Simulation summary

a (110)-oriented Fr2Pd3Te4 surface (Fmmm) (thickness t = 8.9 Å) was studied in PBEsol, where its surface energy equals 0.58 J m-2.
Within PBEsol, a (110)-oriented HfAu5Zn4 surface (P4/mmm) (thickness t = 4.4 Å) is found to have a surface energy of 1.13 J m-2.
Within WC, a (100)-oriented SrRhSn surface (P4/nmm) (thickness t = 13.4 Å) (remark: doubtful: it includes the strain energy of another functional's geometry) is found to have a surface energy of 0.81 J m-2.
Within SevenNet-l3i5 (machine-learned potential), a (001)-oriented WNiSi surface (Pnma) (thickness t = 6.9 Å) is found to have a surface energy of 2.45 J m-2.
Within PBEsol, the (100) surface of SrMgHfPt2 (I-4m2) (8.7 Å film) is found to have a surface energy of 1.25 J m-2.
Within PBEsol, a (100)-oriented LaNiRuGe2 surface (I-4m2) (thickness t = 12.2 Å) is found to have a surface energy of 1.55 J m-2.
Within PBEsol, a (100)-oriented PtNi3 surface (I4/mmm) (thickness t = 5.4 Å) is found to have a surface energy of 2.54 J m-2.
a (100)-oriented KCeSe4 surface (P4/nbm) (thickness t = 6.3 Å) was studied in PBEsol+SOC, where its surface energy equals 0.55 J m-2.
Within r²SCAN, a (100)-oriented CoNi3 surface (Imm2) (thickness t = 6.1 Å) is found to have a surface energy of 2.47 J m-2.
Within WC, a (110)-oriented Mo8Ru surface (I4/mmm) (thickness t = 19.8 Å) (remark: doubtful: it includes the strain energy of another functional's geometry) is found to have a surface energy of 3.13 J m-2.
Within HSEsol, a (010)-oriented CdSnO3 surface (P2_1/m) (thickness t = 9.8 Å) (remark: doubtful: it includes the strain energy of another functional's geometry) is found to have a surface energy of 1.21 J m-2.
a (110)-oriented MoIr3Al2 surface (P4/mmm) (thickness t = 8.1 Å) was studied in r²SCAN, where its surface energy equals 2.69 J m-2.
a (11-20)-oriented Ag2PdSn surface (P-6m2) (thickness t = 6.0 Å) was studied in PET-OMAD-S (machine-learned potential), where its surface energy equals 0.74 J m-2.
a (111)-oriented Rb2PdI6 surface (Fm-3m) (thickness t = 19.1 Å) was studied in LAK (remark: doubtful: it includes the strain energy of another functional's geometry), where its surface energy equals 0.10 J m-2.
Within vdW-DF3-opt1, a (010)-oriented Mg2PdAu6 surface (C2/m) (thickness t = 3.9 Å) (remark: doubtful: it includes the strain energy of another functional's geometry) is found to have a surface energy of 1.35 J m-2.
a (110)-oriented ScAlN2 surface (P4/nmm) (thickness t = 10.8 Å) was studied in r²SCAN, where its surface energy equals 1.07 J m-2.